Computed values

amorphous InGaZnO4, O atom (bonded to 3 In and 1 Zn; 3.17 Å from the defect) at an O vacancy holding two H (charge 0; as two H on metals; the missing O was bonded to 2 In and 1 Zn; nearest metals In at 2.0 Å, In at 2.4 Å, Zn at 3.2 Å, Ga at 3.3 Å and Ga at 3.6 Å) | DFT (r2SCAN) (remark: such values missed their lab check; a learned potential made the glass) | ¹⁷O QCC (C_Q) -2.12 MHz | quadrupolar asymmetry parameter η_Q 0.14